{"formula": "interstitial hydrogen close to the interface of SiO₂ with the (001) face of silicon (model 2)", "case": "interface 1, 0.1 Å deep in Si, 2 bonded Si neighbours when charged +1, 1 when charged -1", "xc": "TASK", "remark": "one site in one model; a metastable level in HSE06; includes a wider rearrangement of the stack; its rebonding leaves an atom further out short of a bond; the same calculation in HSE06 missed its lab check", "0/-1 trap level above the silicon valence band edge [eV]": 0.46}
{"formula": "O vacancy with 2 N in place of 2 O beside it near the interface of HfO2 on Si(001)", "case": "depth 0.3 Å into a-HfO₂ above interface 1, the upper Si(001) face", "xc": "TASK", "remark": "one site in one model; one charge is only metastable; the defect moves or rebonds away from this site; includes a wider rearrangement of the stack; its rebonding leaves an atom further out short of a bond; the same calculation in HSE06 missed its lab check", "0/-1 trap level above the silicon valence band edge [eV]": 3.46, "0/-2 trap level above the silicon valence band edge [eV]": 2.06}
{"formula": "near-interface Sn_Si in the Si₄O₅N₂/Si(001) system", "case": "a-Si₄O₅N₂ side, 1.2 Å from interface 2, local coordination 1 N + 3 O", "xc": "HSE06 hybrid DFT", "remark": "one site in one model; one charge is only metastable; includes a wider rearrangement of the stack; this method missed its lab check", "0/-1 trap level above the silicon valence band edge [eV]": 3.06, "E_C − E_t (0/-1, Si) [eV]": -1.93, "E(0/-1) − E_V, with E_V of amorphous Si₄O₅N₂ [eV]": 5.31, "(0/-1) charge transition level below the CBM of amorphous Si₄O₅N₂ [eV]": 0.69, "0/-2 trap level above the silicon valence band edge [eV]": 1.88, "E_C − E_t (0/-2, Si) [eV]": -0.76}
{"formula": "interstitial H near the interface of HfO2/SiO2 on Si(110)", "case": "3.4 Å into the Si from interface 1, the upper (110) face of Si against SiO2, bonded to 2 Si at charge +1, bonded to 1 Si at charge -1", "xc": "HSE06 hybrid DFT", "remark": "one site in one model; its depth differs with its charge; this method missed its lab check", "+1/-1 trap level above the silicon valence band edge [eV]": 0.85, "E_C − E_t (+1/-1, Si) [eV]": 0.27, "E(+1/-1) − E_V, with E_V of amorphous SiO₂ [eV]": 4.40, "(+1/-1) charge transition level below the CBM of amorphous SiO₂ [eV]": 3.07, "E(+1/-1) − E_V, with E_V of amorphous HfO₂ [eV]": 3.71, "(+1/-1) charge transition level below the CBM of amorphous HfO₂ [eV]": 1.84}
{"formula": "near-interface N_Si in the Si₃N₄/Si(001) system", "case": "d_int = 9.0 Å (in Si, from interface #2)", "xc": "HISS", "remark": "one site in one model; the same calculation in HSE06 missed its lab check", "+1/0 trap level above the silicon valence band edge [eV]": 0.14, "0/-1 trap level above the silicon valence band edge [eV]": 1.19}